Simulation summary

According to DFT (r2SCAN), a Si dangling bond back-bonded to three O atoms near the Si(001)/SiO2 interface, model 2 (2.6 Å into the amorphous SiO2 from interface 1, total charge 0, reaction: Si• + HF → Si-F + H) (remark: one path at one site in one model; the released atom ends up bonded, not free; not checked against measurements) has an energy of the transition state relative to the neutral dangling bond alone and HF in the gas of 0.49 eV and a reaction energy from separated reactants to separated products of -1.11 eV.